[r²SCAN] alpha-quartz SiO2 (space group P3221), Mg–Ge complex (Mg_Si–Ge_Si), defect charge of -2 (remark: such values missed their lab check): initial-state Si 2p BE shift vs. pristine bulk (one atom, 4.0 Å from defect center) = -2.52 eV, initial-state Si 2p BE shift vs. pristine bulk (one atom, 4.6 Å from defect center) = -1.35 eV, initial-state O 1s BE shift vs. pristine bulk (one atom, 5.0 Å from defect center) = -1.34 eV
[r²SCAN] Si-I, Si–Bi complex (Si_i–Bi_Si), defect charge of +1 (remark: such values missed their lab check; one k-point can split like atoms by about 0.3 eV; the frozen core may make Si's shifts 10 to 20% too large): initial-state Si 2p BE shift vs. pristine bulk (one atom, 1.2 Å from defect center) = 0.93 eV, initial-state Si 2p BE shift vs. pristine bulk (one atom, 1.8 Å from defect center) = 0.54 eV, initial-state Si 2p BE shift vs. pristine bulk (one atom, 2.5 Å from defect center) = 0.77 eV, initial-state Si 2p BE shift vs. pristine bulk (one atom, 2.6 Å from defect center) = 0.75 eV, initial-state Si 2p BE shift vs. pristine bulk (one atom, 2.9 Å from defect center) = 0.24 eV, initial-state ΔBE(Si 2p) w.r.t. perfect crystal (one atom at r = 3.6 Å from defect center, 3rd highest value of 3 site types at this r) = 0.45 eV
[r²SCAN] zincblende SiGe, N dopant on a Si site (N_Si), -1 charge state in the ordered alloy (remark: such values missed their lab check; metastable, as the same atoms form a lower defect; one k-point can split like atoms by about 0.3 eV; the frozen core may make Si's shifts 10 to 20% too large): average change in silicon 2p binding energy from its perfect-crystal value for 3 atoms 3.3 Å from the defect center (initial-state approximation) = -0.33 eV, average change in silicon 2p binding energy from its perfect-crystal value for 6 atoms 3.9 Å from the defect center (initial-state approximation) = -0.12 eV, average change in silicon 2p binding energy from its perfect-crystal value for 3 atoms 4.6 Å from the defect center (initial-state approximation) = -0.49 eV
[r²SCAN] 4H-SiC, O–C complex (O_i–C_Si), 4H polytype, 0 charge state, Si site with 4 C neighbors at 1.88–1.89 Å and C site with 4 Si neighbors at 1.88–1.90 Å (remark: such values missed their lab check; the frozen core may make Si's shifts 10 to 20% too large): initial-state Si 2p BE shift vs. pristine bulk (one atom, 2.3 Å from defect center) = 0.22 eV, initial-state Si 2p BE shift vs. pristine bulk (one atom, 2.5 Å from defect center) = 0.09 eV, initial-state Si 2p BE shift vs. pristine bulk (one atom, 2.6 Å from defect center) = -0.04 eV, initial-state Si 2p BE shift vs. pristine bulk (one atom, 3.5 Å from defect center) = 0.04 eV, initial-state Si 2p BE shift vs. pristine bulk (one atom, 4.1 Å from defect center) = -0.11 eV
[r²SCAN] β-Si3N4, O–O complex (O_N–O_N), charge state 0, at the N site coordinated by 3 Si at 1.73–1.74 Å (remark: such values missed their lab check; the frozen core may make Si's shifts 10 to 20% too large): initial-state Si 2p BE shift vs. pristine bulk (one atom, 6.2 Å from defect center) = -0.26 eV